First-principles data

| crystal | space group | case | theory | remark | result |
|---|---|---|---|---|---|
| ordered Hf0.5Zr0.5N | No. 123 | (210) slab | DFT-r2SCAN | - | specific surface energy 2.11 J/m² |
| Rb2HgO2(001) (I4/mmm) with a SrCuAs(10-10) (P63/mmc) overlayer | - | - | r2SCAN+rVV10 with HSE06 band edges | - | valence band offset ΔE_v (positive if lower in Rb2HgO2) 2.70 eV; conduction band offset ΔE_c (positive if lower in Rb2HgO2) -0.167 eV |
| K2PtS2(011) (Immm) with a BaS3(100) (P-421m) overlayer | - | - | r2SCAN+rVV10 with HSE06 band edges | - | valence band offset ΔE_v (positive if lower in K2PtS2) -1.41 eV; conduction band offset ΔE_c (positive if lower in K2PtS2) -1.36 eV |
| CaPdF6(01-12) (R-3)/MoSe2(0001) (P63/mmc) | - | - | r2SCAN+rVV10 | - | work of separation (WoS) 0.283 J/m²; closest atomic contact across the interface 2.77 Å; interface dipole potential step ΔV 1.13 eV |
| F-43m CdSe(110) on P63/mmc MoS2(0001), fit 2 | - | - | r2SCAN+rVV10 with HSE06 band edges | - | valence band offset ΔE_v (positive if lower in MoS2) -0.441 eV; conduction band offset ΔE_c (positive if lower in MoS2) -0.497 eV |
| CrSi2 (chromium disilicide) | No. 139 | - | r2SCAN+rVV10 with HSE06's edges | - | electron Schottky barrier in contact with GaN(10−10) from r2SCAN+rVV10 using HSE06 band edges 0.98 eV; hole barrier height Φ_h of the Schottky contact to GaN(10−10), calculated with r2SCAN+rVV10 and HSE06 band-edge positions 2.27 eV |
| I4/mmm In(101) on Fm-3m Al(100), fit 4 | - | - | r2SCAN+rVV10 | - | work of separation (WoS) 1.26 J/m²; closest atomic contact across the interface 2.96 Å; interfacial contact potential -0.336 eV |
| PtSn2(110) (Fm-3m)/SrHfO3(001) (Pnma) interface | - | - | r2SCAN+rVV10 with HSE06 band edges | this method failed a lab check: a barrier's change between two metals on one substrate | electron injection barrier 2.03 eV; hole injection barrier 3.71 eV |